gas-phase reaction LaEt3 + NH3 → LaEt2(NH2) + C2H6 / r²SCAN-D4//PBE0-D3(BJ) (remark: not checked against measurements; the reactants first form a complex; the barrier from the reactants' complex may be much higher) / ΔH^‡ at 298 K for one step, referenced to isolated reactants: -33.3 kJ mol⁻¹